rev-vdW-DF2 predicts that CH2_ads → CH_ads + H_ads on aluminum-terminated NiAl(100) (remark: this method missed its lab check) has a reaction barrier measured from the adsorbed reactant of 1.64 eV.

r²SCAN gives molybdenum at the Σ3 (112)[1-10] symmetric tilt grain boundary in fcc iridium (one solute atom per 0.72 nm²) (remark: only its sign was checked against measurements) a ΔW_sep per solute atom (Rice-Wang), solute at the most stable site of either fracture surface, negative for embrittlement of -0.26 eV and a ΔW_sep (solute at its lowest-energy fracture-surface site) of -0.06 J m-2.